DFT results

formula & symmetry & case & theory & remark & result \\
\hline
K$_{3}$AgH$_{4}$ & Imm2 & - & r2SCAN & doubtful & hole effective mass (harmonic mean over directions) 1.477 m0 \\
Ba$_{5}$TaSb$_{3}$O$_{15}$ & P3m1 & - & mBJ & - & hole effective mass (harmonic mean over directions) 1.915 m0 \\
Cd$_{8}$S$_{6}$TeSe & Pm & - & PBEsol & - & hole effective mass (harmonic mean over directions) 0.278 m0; median optical transition energy 4.958 eV \\
POBr$_{3}$ & Pmn2$_{1}$ & - & r²SCAN+D4 & doubtful & hole effective mass (harmonic mean over directions) 2.280 m0 \\
Sn2H2Cl4 & P21/c & - & LDA & doubtful: it relaxed to a cell whose proportions differ from the given one's by over 8% & hole effective mass (harmonic mean over directions) 1.499 m0 \\
Cd5ZnS3Te3 & Cm & - & mTASK & - & hole effective mass (harmonic mean over directions) 0.402 m0 \\
Cu$_{2}$GaAlS$_{4}$ & I-4 & uniaxially strained by -1.5% along [110] & PBEsol & - & hole effective mass (harmonic mean over directions) 0.505 m0; strain energy 1.369 meV atom⁻¹; applied uniaxial stress (σ > 0 for tension) -1.536 GPa \\
MgBePb2P4 & I-4 & - & PBEsol & doubtful: the gap is so narrow that the bands may be inverted & hole effective mass (harmonic mean over directions) 0.110 m0 \\